DFT results

At the DFT-r2SCAN level, a (11-20) slab of Ag-Au-In compound Ag2AuIn (space group P3m1) (7.5 Å thick) (remark: doubtful) shows a D(E) averaged from about 0.2 eV below to about 0.2 eV above E_F of 0.255 states/eV per atom.

At the DFT-HSE06 level, a (11-20)-oriented slab of AlB2 (aluminum boride) (approximately 8 Å thick, with Cd on the outermost Al sites) shows a D(E) averaged from about 0.2 eV below to about 0.2 eV above E_F of 0.160 states/eV per atom.

At the DFT-r2SCAN level, Rh3InGaS2 (rhodium indium gallium sulfide) (space group R-3m) shows a mean atomic volume of 16.9 Å^3/atom.

According to PET-OMAD-S (machine-learned potential), Ti on the Zr site (Ti_{Zr}) in Hf-Zr-Mo-Zn compound HfZrMoZn (space group P4mm) (substituted fraction x = 1/8) has an energy of substitution of 0.07 eV.

According to DFT-r2SCAN, neutral antisite Ti on the Sc sublattice (Ti_{Sc}) (site 1 of 2) in Sc3TiN4 (scandium titanium nitride) (space group Cmmm) (32-atom supercell) has a D(E) averaged from about 0.4 eV below to about 0.4 eV above E_F of 0.216 states/eV per atom.

At the DFT-r2SCAN level, the (001) surface of TaV2Ge6 (space group C222) (19.8 Å film) shows a net spin moment of 0.21 μB/atom.

According to PET-OMat-S (machine-learned potential), Pt on the Co site (Pt_{Co}) (site 2 of 3) in V-Co compound VCo7 (space group P-6m2) (substituted fraction x = 1/21) has an energy of substitution of -0.33 eV.

At the WC level, ordered Cs0.75K0.25VN2 (space group P-4m2) shows a formation energy of -1.15 eV atom⁻¹.

At the DFT-HSE06 level, a neutral vacant Nb site (Va_{Nb}) (site 1 of 4) in TaNb4CN4 (space group I4mm) (50-atom supercell, referenced to the pure elements) (remark: doubtful: it includes the strain energy of another functional's geometry) shows a formation energy E_f of 1.37 eV.

According to DFT-PBEsol, Cl on the S site (Cl_{S}) (next to 2 Hg and 2 Zn) in HgZn5S3Se3 (space group Pm) (substituted fraction x = 1/6) has an energy of substitution of 0.75 eV.

At the DFT-PBEsol level, a (100)-oriented slab of Mo-Fe-Pt-Ni compound MoFePtNi (approximately 7 Å thick, with Mn on the outermost Fe sites) shows a calculated E_gap of 0.00 eV.

According to rVV10, a two-dimensional structure of TiMn2S6 (titanium manganese sulfide) (space group C2/m) (1-layer slab) has a formation energy of -0.85 eV atom⁻¹.

According to r2SCAN+D4, the (010) surface of Cd5STe4 (space group Cm) (6.8 Å film) has a calculated E_gap of 1.91 eV.

At the PBEsol+DMFT level, a (0001) slab of Mg-Rh-Ag compound Mg4Rh2Ag3 (space group P-3m1) (8.4 Å thick) shows a maximum PM-phase persistent d-shell moment of 0.027 Bohr magnetons, a max. instantaneous d moment of 0.934 Bohr magnetons and a quasiparticle mass enhancement 1/Z of 1.040.

At the vdW-DF2 level, a two-dimensional structure of ordered Hf0.5Zr0.25Ti0.25S2 (space group Pm) (1-layer slab) shows an IP of 6.34 eV.

At the DFT-r2SCAN level, P on the C site (P_{C}) in MgTi2C (magnesium titanium carbide) (space group R3m) (substituted fraction x = 1/7) shows a D(E) averaged from about 0.4 eV below to about 0.4 eV above E_F of 0.667 states/eV per atom.